Formula; Symmetry; Case; Method; Result
ZnBeTe₂; No. 115; temperature: 300; r²SCAN; "highest principal lattice thermal conductivity (LTC) at 300 K from an r2SCAN phonon BTE calculation 21.33 W/m-K; isotope-pure κph at T = 300 K, averaged over directions (BTE, r2SCAN) 22.07 W/m-K; relative weight of four-phonon processes in the scattering of heat-conducting phonons at 300 K (r2SCAN Boltzmann transport) 11.0 %; κ-weighted median phonon MFP (r2SCAN, BTE, 300 K) 109.6 nm; a-axis lattice thermal conductivity at 300 K (r2SCAN, phonon BTE) 21.33 W/m-K; lattice thermal conductivity along the b axis at 300 K (BTE, r2SCAN) 21.33 W/m-K"
Y4Cr2TaSbO14; C2/m; -; r2SCAN+U; volume per atom 12.0 Å³ per atom